DFT results

At the PBEsol+DMFT level, CuSn3O4 (space group Amm2) (on the lattice of CdSn3O4) shows a largest long-lived d-shell local moment in the paramagnetic state of 0.833 Bohr magnetons and a largest instantaneous d-shell magnetic moment of 0.937 Bohr magnetons.

At the PBEsol+DMFT level, MnP-type NiGe (biaxially strained by -1% in the (001) plane) shows a largest long-lived d-shell local moment in the paramagnetic state of 0.036 Bohr magnetons, a largest instantaneous d-shell magnetic moment of 0.985 Bohr magnetons and an effective mass enhancement of 1.153.

According to PBEsol+DMFT, intermetallic VAu5 (space group Amm2, orthorhombic) has a largest long-lived d-shell local moment in the paramagnetic state of 2.813 Bohr magnetons and a largest instantaneous d-shell magnetic moment of 3.134 Bohr magnetons.

At the PBEsol+DMFT level, zirconium titanium nitride (ZrTi2N3) (space group P4/mmm, tetragonal) shows a largest long-lived d-shell local moment in the paramagnetic state of 0.173 Bohr magnetons, a largest instantaneous d-shell magnetic moment of 1.482 Bohr magnetons and an effective mass enhancement of 1.185.